Calculations on the copper–germanium anti-site defect pair in Cu₂Ge [P-62m] (charge: 0) with r2SCAN yield a total energy change on exchanging the positions of two nearby atoms of 0.49 eV.
With r2SCAN, we obtain for the copper–indium anti-site defect pair in YCuIn [P-62m] (charge: 0) a total energy change on exchanging the positions of two nearby atoms of 0.82 eV.
Calculations on the copper–silicon anti-site defect pair in Cu₃Si [Pmmn] (charge: 0) with r2SCAN yield a total energy change on exchanging the positions of two nearby atoms of 0.72 eV.
With r2SCAN, we obtain for the scandium–zirconium anti-site defect pair in ScZr₆Co₂ [Immm] (charge: 0) a total energy change on exchanging the positions of two nearby atoms of -0.30 eV.
Calculations on the ruthenium–silicon anti-site defect pair in Y₃Ru₄Si₁₂ [Cmce] (charge: 0) with r2SCAN yield a total energy change on exchanging the positions of two nearby atoms of 2.64 eV.
With r2SCAN, we obtain for the tantalum–vanadium anti-site defect pair in TaVO₅ [P2₁/c] (charge: 0) a total energy change on exchanging the positions of two nearby atoms of 1.61 eV.
With r2SCAN+rVV10, we obtain for the silver–antimony anti-site defect pair in BaAgSb [P6₃/mmc] (charge: 0) a total energy change on exchanging the positions of two nearby atoms of 2.42 eV.
With r2SCAN+U, we obtain for the molybdenum–yttrium anti-site defect pair in Y₂Mo₂O₇ [I4₁/a] (charge: 0) a total energy change on exchanging the positions of two nearby atoms of 2.08 eV.
With r2SCAN, we obtain for Sr and Zr on each other's sites in SrZrO3 [Pnma] (charge: 0) a total energy change on exchanging the positions of two nearby atoms of 3.90 eV.
With r2SCAN+rVV10, we obtain for the bismuth–antimony anti-site defect pair in Bi₃SbTe₆ [R-3m] (charge: 0) a total energy change on exchanging the positions of two nearby atoms of -0.01 eV.
Calculations on the tantalum–yttrium anti-site defect pair in M-type YTaO₄ (charge: 0) with r2SCAN yield a total energy change on exchanging the positions of two nearby atoms of 2.54 eV.